DFT results

crystal  symmetry  theory  calculated minimum direct energy gap [eV]
Cd2HgS2Te  Imm2  MGGAC  1.106